DFT results

crystal & symmetry & functional & result \\
\hline
MgZnO2 & Cmmm & DFT (r2SCAN) & Hill shear modulus 36.01 GPa; isotropic Young's modulus in the Voigt–Reuss–Hill (VRH) scheme 98.65 GPa; Poisson's ratio (Voigt–Reuss–Hill average) 0.370; longitudinal sound velocity v_l (polycrystalline) 6.520 km s⁻¹; speed of sound (shear waves, polycrystal) 2.965 km s⁻¹; elastic-constant Debye temperature T_D 430.7 K \\
Ge7C & P-43m & PET-OMat-S (machine-learned potential) & Hill shear modulus 42.07 GPa; isotropic Young's modulus in the Voigt–Reuss–Hill (VRH) scheme 105.2 GPa; Γ-point frequency of the computational cell's topmost phonon branch 493.9 cm⁻¹; alloy formation energy referenced to the Fd-3m phases of germanium and carbon 293.9 meV per atom; Poisson's ratio (Voigt–Reuss–Hill average) 0.250; empirical-model Hv 6.353 GPa \\